First-principles data

1. hexagonal ZrRuP, (11-20)-plane biaxial strain: +1%, cell clamped out of plane: r2SCAN meta-GGA mean distance to the nearest neighbour 2.555 Å, shortest distance from Ru to its first shell of neighbours 2.480 Å, longest distance from Ru to its first shell of neighbours 3.046 Å
2. FeTe3 (space group P21/m), in the unit cell of TiTe3: rev-vdW-DF2 mean distance to the nearest neighbour 2.661 Å, mean distance from the Fe site to its 8 nearest neighbours 2.799 Å
3. Sc2Rh4CdAl (space group P4/mmm), in the unit cell of Sc2Rh4TlAl: r2SCAN meta-GGA mean distance to the nearest neighbour 2.710 Å, mean distance from the Cd site to its 14 nearest neighbours 2.951 Å
4. InTe2 (space group P-3m1), +1% biaxial strain in the (10-10) plane, other dimensions held: r2SCAN meta-GGA mean distance to the nearest neighbour 3.005 Å, shortest distance from Te to its first shell of neighbours 3.005 Å, longest distance from Te to its first shell of neighbours 3.479 Å
5. Pt5Au (space group P-62m), in the unit cell of Pt5Cu: GGA-PBEsol mean distance to the nearest neighbour 2.708 Å, mean distance from the Au site to its 12 nearest neighbours 2.752 Å
6. ordered In0.625Ga0.375Te (space group Pm), (001)-plane biaxial strain: +1.5%, cell clamped out of plane: GGA-PBEsol mean distance to the nearest neighbour 2.809 Å, shortest distance from Te to its first shell of neighbours 2.707 Å, longest distance from Te to its first shell of neighbours 3.504 Å
7. CaMgPd2Si2 (space group P-3m1), under uniaxial strain of +1% in the [11-20] direction, other dimensions fixed: r2SCAN meta-GGA mean distance to the nearest neighbour 2.628 Å, shortest distance from Mg to its first shell of neighbours 2.738 Å, longest distance from Mg to its first shell of neighbours 2.862 Å
8. Re3Ir (space group Pm-3m), in the unit cell of Mn3Ir: r2SCAN meta-GGA mean distance to the nearest neighbour 2.773 Å, mean distance from the Re site to its 12 nearest neighbours 2.773 Å
9. BaLuP2O8 (space group P-3m1), (0001)-plane biaxial strain: +2%, cell clamped out of plane: r2SCAN meta-GGA mean distance to the nearest neighbour 1.708 Å, shortest distance from Lu to its first shell of neighbours 2.194 Å, longest distance from Lu to its first shell of neighbours 2.194 Å
10. AmOBr, atomically thin sheet, under an in-plane biaxial strain of +0.75%: GGA-PBEsol mean distance to the nearest neighbour 2.584 Å, height between the outermost atoms 5.596 Å, shortest distance from O to its first shell of neighbours 2.286 Å, longest distance from O to its first shell of neighbours 2.286 Å
11. Pb2GeCl6 (space group C2/m), on the lattice of Pb2GeBr6: rVV10 mean distance to the nearest neighbour 2.901 Å, mean distance from the Cl site to its 3 nearest neighbours 2.901 Å
12. Ga2Al2NAs3 (space group P-4m2), (001)-plane biaxial strain: +2.25%, cell clamped out of plane: r2SCAN meta-GGA mean distance to the nearest neighbour 2.338 Å, shortest distance from As to its first shell of neighbours 2.440 Å, longest distance from As to its first shell of neighbours 2.452 Å
13. PdIn2Br4Cl2 (space group I4/mmm), under uniaxial strain of -1.5% in the [001] direction, other dimensions fixed: r2SCAN meta-GGA mean distance to the nearest neighbour 2.662 Å, shortest distance from Cl to its first shell of neighbours 2.325 Å, longest distance from Cl to its first shell of neighbours 2.325 Å
14. SrPbMgH6 (space group P3m1), in the unit cell of BaSrMgH6: HSE06 hybrid DFT mean distance to the nearest neighbour 2.056 Å, mean distance from the Pb site to its 12 nearest neighbours 2.814 Å
15. In3N2Sb (space group P31m), under uniaxial strain of +2% in the [0001] direction, other dimensions fixed: r2SCAN meta-GGA mean distance to the nearest neighbour 2.302 Å, shortest distance from N to its first shell of neighbours 2.154 Å, longest distance from N to its first shell of neighbours 2.345 Å
16. Y5AgSe8 (space group I-4), +2.25% shear deformation between [001] and [100]: r2SCAN meta-GGA mean distance to the nearest neighbour 2.844 Å, shortest distance from Y to its first shell of neighbours 2.840 Å, longest distance from Y to its first shell of neighbours 3.296 Å